Pmmn Cu3Al(100)/I4/mmm Ca4As2O(101); r2SCAN+rVV10 with HSE06 band edges (remark: this method failed a lab check: a barrier's change between two metals on one substrate); Φ_Bn 0.858 eV; Φ_Bp 1.00 eV
R-3 ZnPtF6(01-12)/P6_3/mmc MoS2(0001) interface; r2SCAN+rVV10; interfacial work of separation 0.221 J m⁻²; d_min (film–substrate) 2.84 Å; interface dipole 0.965 eV
Fe3Tc/ZrO2; DFT-r2SCAN (remark: a learned potential made the glass); vacuum work function of the separated metal slab 4.13 eV; unrelaxed W_ad 2.34 J m⁻²
Pnnm InS(100)/Fd-3m Si(110) interface, coincidence cell 3; r2SCAN+rVV10; interfacial work of separation 1.11 J m⁻²; d_min (film–substrate) 2.14 Å; interface dipole 0.449 eV
I4/m Nb5Te4(100)/R-3m MgB9N(10-11); r2SCAN+rVV10 with HSE06 band edges (remark: this method failed a lab check: a barrier's change between two metals on one substrate); Φ_Bn 1.14 eV; Φ_Bp 1.21 eV
Fm-3m Ag(100)/Fm-3m BaO(100) interface; r2SCAN+rVV10 (remark: this method failed a lab check: work of separation); interfacial work of separation 0.602 J m⁻²
monolayer MgAl2Se4 stacked on monolayer MoSeS; HSE06 with r2SCAN's spin-orbit shift; theoretical band gap of MoSeS 1.94 eV; theoretical band gap of MgAl2Se4 2.10 eV
Fm-3m Cu(111) on F-43m CdTe(110); r2SCAN+rVV10 (remark: this method failed a lab check: work of separation); interfacial work of separation 1.15 J m⁻²
AlOCl on PdS2; r2SCAN+rVV10; interlayer binding energy 11.4 meV Å⁻²; vertical distance between the layers 3.27 Å; interface dipole -0.0951 eV
P6_3/mmc Tb(0001)/Pm-3n W(111) interface; r2SCAN+rVV10; interfacial work of separation 4.17 J m⁻²; d_min (film–substrate) 2.96 Å; ΔΦ (Tb relative to W) -1.10 eV
R-3m RbTbSe2(10-14) on F-43m TaRuSb(110); r2SCAN+rVV10 with HSE06 band edges (remark: 4f levels left out); VBO (RbTbSe2 relative to TaRuSb) -1.29 eV; CBO (RbTbSe2 relative to TaRuSb) -0.00158 eV
WSTe on MoTeS; r2SCAN+rVV10 with HSE06 band edges (remark: unreliable, as it has next to no gap; this method failed a lab check: barrier for holes); VBO (MoTeS relative to WSTe) -1.15 eV
NiSi/GaP(001) Schottky contact; r2SCAN with HSE06 band edges (remark: this method failed a lab check: a barrier's change between two contacts on one III–V crystal; this method failed a lab check: a barrier's change between two nitrides or other such compounds on Si or Ge); Φ_Bn 1.18 eV; Φ_Bp 1.06 eV
I-42d CuBSe2(101) on R-3m SrCN2(01-12); r2SCAN+rVV10 with HSE06 band edges; VBO (CuBSe2 relative to SrCN2) 1.66 eV; CBO (CuBSe2 relative to SrCN2) -0.400 eV
R-3m TlSbTe2(10-14) on Pm-3m BaZrO3(110); r2SCAN+rVV10; interfacial work of separation 0.657 J m⁻²; d_min (film–substrate) 2.01 Å; interface dipole 0.270 eV
Er2CuAl3 [No. 166]; DFT-r2SCAN; −ΔE for reaction with Mg(s) 0.00 eV per Mg atom; first-step mass gain due to Mg uptake 0.0 %
F-43m GaP(110) on C2/m MgV2O6(001); r2SCAN+rVV10 with HSE06 band edges; VBO (GaP relative to MgV2O6) 2.38 eV; CBO (GaP relative to MgV2O6) 0.611 eV
junction between AlP and Mg0.875Hg0.125S, pseudomorphic on AlP0.875Sb0.125(110); HSE06 + spin-orbit coupling; VBO (AlP relative to Mg0.875Hg0.125S) 1.22 eV; theoretical band gap of AlP 2.16 eV; theoretical band gap of Mg0.875Hg0.125S 3.38 eV
junction between β-AlGaO3 and β-Al1.5In0.25Ga0.25O3, pseudomorphic on β-Ga2O3(−201); a dielectric-dependent hybrid + spin-orbit coupling; CBO (β-Al1.5In0.25Ga0.25O3 relative to β-AlGaO3) 0.199 eV; theoretical band gap of β-AlGaO3 6.05 eV; theoretical band gap of β-Al1.5In0.25Ga0.25O3 6.25 eV
P63/mmc Co(10-11) on Amm2 KNbO3(010); r2SCAN+rVV10 (remark: this method failed a lab check: work of separation); interfacial work of separation 1.15 J m⁻²
Aea2 Si2CN4(100)/P4_2/mnm GeO2(100) interface; r2SCAN+rVV10; interfacial work of separation 1.55 J m⁻²; d_min (film–substrate) 1.66 Å; interface dipole -0.0308 eV
I4_1/amd Mo2N(101)/F-43m BP(110); r2SCAN+rVV10 with HSE06 band edges (remark: this method failed a lab check: a barrier's change between two metals on one substrate); Φ_Bn 1.05 eV; Φ_Bp 0.904 eV
Zr6N5 [No. 12]; DFT-r2SCAN; ΔH_f -1.80 eV atom⁻¹
MoW/SiO2; r2SCAN with HSE06 band edges (remark: a learned potential made the glass; doubtful); Φ_Bp 5.16 eV